formula, space group, case, method, remark, result
cubic Ta, Im-3m, "freestanding 1.52-nm-diameter nanowire oriented along the [100] direction, 33-atom repeat unit, axial transport at 300 K", PBEsol + non-self-consistent spin-orbit coupling on rescaled r²SCAN geometries, not checked against measurements; a slightly lower magnetic state may exist, "ballistic conductance 25.4 G₀; Sharvin conductance per unit area 1.11 ×10¹⁵ S/m²; per-area ballistic conductance ratio (G/A)/(G/A)_bulk 0.594; bulk-normalized conductivity (CRTA, same τ as bulk) 0.376"
cubic Cu, Fm-3m, "In impurity on the (100) surface, unreconstructed vicinal (9 -1 1) surface, steps along [011], terrace width 11.4 Å, one In per 7.6 Å of step length, In substituting for a surface-layer Cu atom at the foot of the step", GGA-PBEsol, converged only to about 0.04 eV, work-function shift Δφ with respect to the clean surface 0.00 eV
reaction Mo(OH)* + H* → Mo* + H2O* on Mo/N-terminated β-Mo2N(001), -, -, RPBE//rev-vdW-DF2, this method puts whole depositions too far uphill, ΔE of reaction with adsorbates at infinite separation 1.46 eV
Co(CO)3 adsorbed on Si-terminated CoSi2(111), -, -, rev-vdW-DF2, "some starts fell apart, so it may be short-lived", shortest adsorbate-surface Co-Co bond length 2.54 Å; nearest surface Si distance from adsorbate Co 2.59 Å; Co–C bond distance in the adsorbate 1.78 Å; C–O bond distance in the adsorbate 1.15 Å